Simulation summary

intermetallic CoZn2Sn(111) [P4_2/mnm], non-spin-polarized
functional: PBEsol
surface formation energy: 1.18 J m⁻²

lanthanum gold silicide (La3Au5Si2) [P-6m2]
functional: r2SCAN
ΔEf: -0.83 eV/atom

niobium molybdenum oxide (Nb2MoO6) [P4_2/mnm]
functional: r2SCAN
atomic volume: 11.7 A^3/atom

manganese nitride (MnN) [P6_3/mmc]
functional: r2SCAN
atomic volume: 9.2 A^3/atom

ZrOSe [Pnma]
functional: r2SCAN+rVV10
mass per unit volume: 6.29 g/cm3
ΔE vs. competing phases: 102 meV per atom
cohesive energy per atom: 6.43 eV/atom

ZrGe2N4 [P4_122]
functional: r2SCAN
mass per unit volume: 6.19 g/cm3
ΔE vs. competing phases: 249 meV per atom
cohesive energy per atom: 5.12 eV/atom

francium platinum antimonide (Fr2PtSb2) [Cmcm]
functional: r2SCAN+rVV10
atomic volume: 40.0 A^3/atom

Sn2(S2)(P2S6)2 [I4/mmm]
functional: r2SCAN+rVV10
ΔEf: -0.08 eV/atom

quadruple perovskite CaCu3Fe4O12 [Im-3]
functional: r2SCAN+U
G: 96 GPa
E: 248 GPa

strontium copper fluoride (SrCu2F6) [P2_1/c]
functional: r2SCAN+rVV10
mass per unit volume: 4.89 g/cm3
ΔE vs. competing phases: 12 meV per atom
cohesive energy per atom: 4.39 eV/atom

VTe3 [Cmcm], (041) surface
functional: r2SCAN+rVV10
electron work function: 4.91 eV

Ti6Fe4GeC6As [Pmm2], double counting: fixed, bands: r2scan, kelvin: 600
functional: r2SCAN+DMFT at 600 K with a fixed double counting
magnetic-ion contribution to the states at the poorer edge of the DMFT gap (0 if there is no gap or a wide band sets it): 0.00 %